## beta-Si3N4 (space group #176), carbon–phosphorus defect pair (C_N–P_Si), defect charge 0, C1 point symmetry
RPBE at r²SCAN's lattice results
length of the defect's C-P bond: 1.664 Å